First-principles data

r2SCAN predicts that monoclinic InAl₃N₂As₂ (No. 8) (at 6 GPa) (remark: doubtful: the average over energy may be far from the value at the Fermi level itself, and can even change the other way) has a density of states within about 0.2 eV of the Fermi level of 0.036 states/eV per atom.

MACE-MPA-0 (machine-learned potential) gives tetragonal Co₃Ru₂ (No. 123) a bulk modulus of 243 GPa.

HSE06 predicts that monoclinic TaAs₂ (No. 12) (+1.5% uniaxial strain along [010]) has a computed band gap of 0.00 eV.

SOGGA predicts that orthorhombic BaNiGe₂ (No. 63) has a computed band gap of 0.00 eV.

SCAN predicts that rhombohedral Mo₃Ru₂Cu₃ (No. 155) has a density of states within about 0.2 eV of the Fermi level of 0.583 states/eV per atom.

HSE06 predicts that trigonal RbCrTe₂O₈ (No. 147) has a computed band gap of 3.64 eV.

HSE06 predicts that In3Al3As4P2 (Cm) (at 0.5 GPa) has a computed smallest direct gap of 1.714 eV.

LDA gives a 2D sheet of InGa₂TeSe₂ (remark: doubtful) an ionization potential of 5.26 eV.

AM05 gives tetragonal Nb₂Mo₂AgCu₃ (No. 99) (+1.6% biaxial strain in the (001) plane, other dimensions held) a density of states within about 0.2 eV of the Fermi level of 0.792 states/eV per atom.

MACE-MPA-0 (machine-learned potential) gives Fe2Pt3Pd2 (C2/m) a shear modulus (Hill average) of 71.50 GPa, a Young's modulus (Hill average) of 192.4 GPa, a Poisson's ratio (Hill average) of 0.345, a longitudinal speed of sound in a polycrystal of 4.547 km/s, a transverse speed of sound in a polycrystal of 2.209 km/s and an elastic Debye temperature of 301.5 K.

r2SCAN predicts that rhombohedral Pb₇Se₃Te₄ (No. 166) (R-3m order with 43% unlike pairs) (remark: doubtful) has an electron effective mass of 0.15 m_e.

SevenNet-0 (machine-learned potential) gives cubic Y₃Tl (No. 221) (+0.75% biaxial strain in the (111) plane) an energy relative to the unstrained cell of 0.460 meV/atom and a mean in-plane stress, positive in tension of 0.336 GPa.

SevenNet-l3i5 (machine-learned potential) gives tetragonal Pt₄Rh (No. 87) a bulk modulus of 238 GPa.

PBEsol gives monoclinic Ag₂HgSnSe₂Te₂ (No. 5) a volume of 30.0 Å³/atom.

HSE06+D3(BJ) gives triclinic C₁₄N₂H₆SeO (No. 1) a formation energy of 0.02 eV/atom.

r2SCAN gives tetragonal LaAg₂AlPb (No. 141) a volume of 23.7 Å³/atom.

HSE06 predicts that tetragonal Co₃Pt₄Cu (No. 123) has an elastic constant C13 of 166.8 GPa, an elastic constant C33 of 213.0 GPa, an elastic constant C44 of 81.31 GPa, a largest spin moment on one atom of 2.482 μB, a Poisson's ratio (Hill average) of 0.346 and a longitudinal speed of sound in a polycrystal of 4.191 km/s.

PBEsol predicts that tetragonal La₃V₂O₇ (No. 139) (remark: not the ground state; doubtful) has a formation energy of -2.99 eV/atom.

PBEsol gives rutile NbO2 (P42/mnm) a density of states within about 0.2 eV of the Fermi level of 0.499 states/eV per atom.

RPA@PBEsol gives VPt (Pm-3m) (remark: doubtful: it includes the strain energy of another functional's geometry) a formation energy of -0.31 eV/atom.

r2SCAN predicts that monoclinic Ge₂H₄O₂SSe (No. 7) (remark: doubtful: it includes the strain energy of another functional's geometry) has a formation energy of -0.28 eV/atom.

EAM (force field) gives monoclinic CoPtPdNi (No. 10) a bulk modulus of 209 GPa.

mTASK predicts that ZrTe3Se (Ama2) has a computed band gap of 0.00 eV.

r2SCAN predicts that Cu4Al2InBS8 (C2) (+0.5% biaxial strain in the (001) plane) has an electron effective mass of 0.24 m_e.

PBEsol predicts that Co2BiSbO8 (Immm) has a lowest optical phonon at the zone centre (negative if imaginary) of -95.07 cm⁻¹.

r²SCAN+D3(BJ) gives triclinic CuClI (No. 2) a density of states within about 0.2 eV of the Fermi level of 0.553 states/eV per atom.

PBEsol gives tetragonal TiGeO₄ (No. 82) (remark: doubtful: the pseudopotential, basis or grid may have caused an error) a reflectance at 589 nm of 7.427 % and a refractive index at 589 nm of 1.749.

PET-OMAD-S (machine-learned potential) gives triclinic Sr₁₀N₄SeS₃ (No. 1) a shear modulus (Hill average) of 25.45 GPa, a Young's modulus (Hill average) of 65.16 GPa, a Poisson's ratio (Hill average) of 0.280, a longitudinal speed of sound in a polycrystal of 4.494 km/s, a transverse speed of sound in a polycrystal of 2.484 km/s and an elastic Debye temperature of 282.7 K.

AM05 gives Zr3TaIn2C2 (P3m1) (remark: doubtful: it includes the strain energy of another functional's geometry) a formation energy of -0.69 eV/atom.

r²SCAN+D3(BJ)+SOC gives stannite Cu₂HgGeS₄ (+1% uniaxial strain along [100]) an energy relative to the unstrained cell of 0.309 meV/atom and a uniaxial stress, positive in tension of 0.512 GPa.

mTASK gives trigonal Bi₄As₂O₃ (No. 164) a hole mass (harmonic mean over directions) of 0.401 m_e.

rMS-RPBEl predicts that tetragonal MgAg₂ZrSe₄ (No. 82) (+2.4% biaxial strain in the (001) plane) has an electron effective mass of 0.71 m_e.